Simulation summary

trigonal HgMg₃Se₃Te in No. 156 | PBEsol | lowest zone-centre optic mode frequency (negative when imaginary) 22.59 1/cm
ScAg5 in P4/mmm | PBEsol | lowest zone-centre optic mode frequency (negative when imaginary) 81.63 1/cm
trigonal Nb₂W₃Mo₄ in No. 164, +1% biaxial strain in the (0001) plane, other dimensions held | PET-MAD-S 1.6 (machine-learned potential) | lowest zone-centre optic mode frequency (negative when imaginary) 99.20 1/cm
tetragonal GaAl₄P₅ in No. 119 | MACE-MPA-0 (machine-learned potential) | lowest zone-centre optic mode frequency (negative when imaginary) 87.72 1/cm
cubic MgAl₃O in No. 221 | LDA | lowest zone-centre optic mode frequency (negative when imaginary) -286.7 1/cm
tetragonal TaPd₂Al in No. 123 | HSE06 | lowest zone-centre optic mode frequency (negative when imaginary) 115.8 1/cm
hexagonal BaCaAs₂ in No. 187, +2% uniaxial strain along [1-100], other dimensions held | LDA | lowest zone-centre optic mode frequency (negative when imaginary) 90.91 1/cm
tetragonal Ga₄NPAs₂ in No. 111 | r2SCAN | lowest zone-centre optic mode frequency (negative when imaginary) 96.55 1/cm
orthorhombic Ge₃S₂Se in No. 71 | PBEsol | lowest zone-centre optic mode frequency (negative when imaginary) -100.2 1/cm
orthorhombic Ba₃SiO in No. 74, at 4.5 GPa | r2SCAN | lowest zone-centre optic mode frequency (negative when imaginary) 10.14 1/cm
trigonal La₃Tl₂Ga in No. 164 | r2SCAN | lowest zone-centre optic mode frequency (negative when imaginary) 46.18 1/cm
trigonal SrRuTeO₆ in No. 149, -0.8% uniaxial strain along [0001] | PBEsol | lowest zone-centre optic mode frequency (negative when imaginary) 127.5 1/cm